First-principles data

optB88-vdW//rev-vdW-DF2 predicts that the reaction H2O2* → 2 OH* on Ir(111) precovered with 1.9 hfac per nm² (1.61 nm² cell, hfac: hexafluoroacetylacetonate) (remark: the same calculation in rev-vdW-DF2 missed its lab check on clean surfaces' barriers; the saddle has no imaginary mode on a rigid slab; the saddle is mainly another motion than the bond's breaking; the clean surface's cell may differ in width) has a transition-state destabilisation relative to the clean surface, both energies referenced to the gas (positive = less stable) of -0.31 eV.
r²SCAN+rVV10//rev-vdW-DF2 gives the reaction Rh(C2H4)2(acac)* + H* → Rh(C2H4)2* + Hacac* on Rh(111) precovered with 10.2 H per nm² (1.57 nm² cell, Hacac: acetylacetone (enol), acac: acetylacetonate) (remark: the same calculation in rev-vdW-DF2 missed its lab check on clean surfaces' barriers; only an estimate, as no saddle converged; the slab's lower magnetic state isn't used; the clean surface's cell may differ in width; the clean surface's value is doubtful) a transition-state destabilisation relative to the clean surface, both energies referenced to the gas (positive = less stable) of 0.59 eV.
r²SCAN+rVV10//rev-vdW-DF2 predicts that the reaction Ni(CH2CHCH2)(Cp)* → Ni(cyclo[CCHCHCHCH])(CH2CHCH2)* + H* on Ni/Si-terminated NiSi(111) precovered with 5.2 Cl per nm² (supercell area of 1.16 nm²) (remark: the same calculation in rev-vdW-DF2 missed its lab check on clean surfaces' barriers; the layer rearranges into a higher form than its reference, and a lower one may exist; the search may have missed a lower arrangement of the layer; it binds differently on the clean surface) has a transition-state destabilisation relative to the clean surface, both energies referenced to the gas (positive = less stable) of 1.36 eV.
optB88-vdW//rev-vdW-DF2 gives the reaction Co(tmeda)Cl2* → Co(tmeda)Cl* + Cl* on Si-terminated CoSi2(111) precovered with 6.1 Co per nm² (1.49 nm² cell, tmeda: tetramethylethylenediamine) (remark: the same calculation in rev-vdW-DF2 missed its lab check on clean surfaces' barriers; the saddle has no imaginary mode on a rigid slab; the clean surface was searched harder than the layer; the clean surface's value is doubtful; it binds differently on the clean surface) a transition-state destabilisation relative to the clean surface, both energies referenced to the gas (positive = less stable) of -0.36 eV.
r²SCAN+rVV10//rev-vdW-DF2 predicts that the reaction H2O* → OH* + H* on Mo(321) precovered with 10.8 F per nm² (1.11 nm² cell) (remark: the same calculation in rev-vdW-DF2 missed its lab check on clean surfaces' barriers; the barrier may be too high, as the path starts above the reactants' lowest state; the layer rearranges into a higher form than its reference, and a lower one may exist; it binds differently on the clean surface) has a transition-state destabilisation relative to the clean surface, both energies referenced to the gas (positive = less stable) of 0.83 eV.
rev-vdW-DF2 gives the reaction Ru(cymene)(tmm)* → Ru(CH2C(CH)CH2)(cymene)* + H* on Ru(0001) precovered with 7.5 O per nm² (1.59 nm² cell, cymene: p-cymene, tmm: trimethylenemethane) (remark: this method missed its lab check on clean surfaces' barriers; the clean surface's value is doubtful) a transition-state destabilisation relative to the clean surface, both energies referenced to the gas (positive = less stable) of 0.18 eV.
RPBE//rev-vdW-DF2 predicts that the elementary step CH3(ads) → CH2(ads) + H(ads) on CoSi(100) terminated by both Co and Si, at CH3 precoverage of 6.8 nm⁻² (supercell area of 1.17 nm²) has a transition-state destabilisation relative to the clean surface, both energies referenced to the gas (positive = less stable) of 0.92 eV.
rev-vdW-DF2 gives the reaction AlCl3* → AlCl2* + Cl* on Al-terminated γ-TiAl(110) precovered with 6.6 I per nm² (supercell area of 1.37 nm²) (remark: this method missed its lab check on clean surfaces' barriers; the barrier may be far too high, as the path may not begin at the reactant's lowest pose; the surface itself rearranges; may include a further rebuilding of the surface; it binds differently on the clean surface) a transition-state destabilisation relative to the clean surface, both energies referenced to the gas (positive = less stable) of 1.85 eV.
r²SCAN+rVV10//rev-vdW-DF2 gives the Si2H6* + F* → SiH3SiH2* + HF* step on Si-terminated WSi2(112) (tetragonal phase) at 14.5 nm⁻² F precoverage (supercell area of 1.24 nm²) (remark: the same calculation in rev-vdW-DF2 missed its lab check on clean surfaces' barriers; the layer has a lower arrangement that the search missed; the surface itself rearranges; the layer rearranges into a higher form than its reference, and a lower one may exist; may include a further rebuilding of the surface) a transition-state destabilisation relative to the clean surface, both energies referenced to the gas (positive = less stable) of 1.80 eV.
RPBE//rev-vdW-DF2 gives the reaction HCl* → Cl* + H* on Ni-terminated δ-Ni2Si(100) (axes b < a < c) precovered with 2.9 PF3 per nm² (supercell area of 1.05 nm²) (remark: the clean surface's value is doubtful) a transition-state destabilisation relative to the clean surface, both energies referenced to the gas (positive = less stable) of 0.25 eV.
RPBE//rev-vdW-DF2 predicts that bond scission in Ta(CH3)3Cl2* to give Ta(CH3)2Cl2* and CH3* on Si-terminated TaSi2(10-12) with a pre-existing I adlayer of 6.5 atoms per nm² (supercell area of 1.53 nm²) (remark: the surface itself rearranges; the layer rearranges into a higher form than its reference, and a lower one may exist; the search may have missed a lower arrangement of the layer; only an estimate, as no saddle converged; it binds differently on the clean surface) has a transition-state destabilisation relative to the clean surface, both energies referenced to the gas (positive = less stable) of 1.90 eV.
rev-vdW-DF2 predicts that the reaction AlCl3* → AlCl2* + Cl* on Al-terminated RuAl(100) precovered with 1.9 tmm per nm² (1.07 nm² cell, tmm: trimethylenemethane) (remark: this method missed its lab check on clean surfaces' barriers; the saddle has no imaginary mode on a rigid slab; the saddle is mainly another motion than the bond's breaking; the clean surface's value is doubtful) has a transition-state destabilisation relative to the clean surface, both energies referenced to the gas (positive = less stable) of 0.46 eV.
RPBE//rev-vdW-DF2 gives the dissociation of adsorbed Ni(CH2CHCH2)2 into adsorbed Ni(CH2CHCH2) and CH2CHCH2 on the Al/Ni-terminated NiAl(110) surface bearing 6.4 CH3 per nm² (supercell area of 0.94 nm²) (remark: the barrier may be far too high, as the path may not begin at the reactant's lowest pose; the layer rearranges into a higher form than its reference, and a lower one may exist; it binds differently on the clean surface) a transition-state destabilisation relative to the clean surface, both energies referenced to the gas (positive = less stable) of 2.24 eV.
RPBE//rev-vdW-DF2 gives the decomposition of Si3H8* into SiH3SiH2SiH2* and H* over Si-terminated C54 TiSi2(111) with CH3CH(CH3)O preadsorbed at 4.4 × 10¹⁴ cm⁻² (supercell area of 1.36 nm²) (remark: the layer has a lower arrangement that the search missed; the saddle has no imaginary mode on a rigid slab; the surface itself rearranges; counts from the reactant's rearranged layer; the top may be too high, as its layer is in a higher form than the reactant's; the search may have missed a lower arrangement of the layer; the barrier may be too low, as DFT didn't follow the whole path; it binds differently on the clean surface) a transition-state destabilisation relative to the clean surface, both energies referenced to the gas (positive = less stable) of 3.02 eV.